Simulation summary

Formula	System	Theory	Remark	Result
amorphous Ga-Zn oxide (Ga:Zn = 5:1)	Ga atom (bonded to 5 O; to 6 O without the defect; 3.31 Å from the defect) at an O vacancy with one H 2.1 Å away (charge -1; as H on metal; the missing O was bonded to 3 Ga; the metals nearest to the vacant site are Ga at 1.5 Å, Ga at 1.6 Å, Ga at 2.1 Å, Ga at 3.2 Å and Zn at 3.3 Å)	r²SCAN	such values missed their lab check; a learned potential made the glass; metals trap two of the electrons	⁷¹Ga quadrupolar coupling constant C_Q 26.5 MHz; η (EFG) 0.36
indium gallium oxide (amorphous, 1 In per 5 Ga)	Ga atom (bonded to 4 O at 1.83 to 1.86 Å) (the 2nd highest in coupling of 3 such), non-defective cell, melt-quench realization 3	r²SCAN	such values missed their lab check; a learned potential made the glass	⁷¹Ga quadrupolar coupling constant C_Q 13.2 MHz; η (EFG) 0.81
amorphous In-Ga-Zn oxide (In:Ga:Zn = 1:4:1)	Ga atom (bonded to 4 O; 3.63 Å from the defect) at an O vacancy holding two H (charge 0; as two H on metals; the missing O was bonded to 1 In, 1 Ga and 2 Zn; nearest metals Zn at 1.9 Å, Zn at 2.0 Å, In at 2.2 Å, Ga at 2.3 Å and Ga at 3.6 Å)	HSE06 on r²SCAN geometries	such values missed their lab check; a learned potential made the glass; includes a lasting rearrangement of the glass	⁷¹Ga quadrupolar coupling constant C_Q 25.6 MHz
amorphous Ga-Zn oxide (Ga:Zn = 2:1)	Ga atom (neighbours O at 1.83, 1.86 and 1.90 Å; H at 1.58 Å; nearest metal Ga at 3.10 Å; 1.58 Å from the defect) at an O vacancy holding two H (charge +2; as one H on metal and a hydroxyl; the missing O was bonded to 2 Ga and 2 Zn; nearest metals Ga at 1.7 Å, Ga at 2.3 Å, Zn at 2.4 Å, Zn at 2.5 Å and Ga at 3.5 Å)	HSE06 on r²SCAN geometries	such values missed their lab check; a learned potential made the glass; the sign means little, as η is near 1	⁷¹Ga quadrupolar coupling constant C_Q 22.2 MHz; η (EFG) 0.89
amorphous Ga2O3	Ga atom (bonded to 5 O; 3.73 Å from the defect) at an O vacancy (charge 0; the missing O was bonded to 3 Ga; nearest metals Ga at 1.6 Å, Ga at 1.7 Å, Ga at 1.8 Å, Ga at 3.2 Å and Ga at 3.4 Å)	LAK on r²SCAN geometries	such values missed their lab check; a learned potential made the glass	⁷¹Ga quadrupolar coupling constant C_Q -23.4 MHz
amorphous In-Ga oxide (In:Ga = 1:2)	Ga atom (bonded to 4 O at 1.80 to 1.89 Å), defect-free, quenched sample 5	r²SCAN	such values missed their lab check; a learned potential made the glass	⁷¹Ga quadrupolar coupling constant C_Q -17.5 MHz; η (EFG) 0.68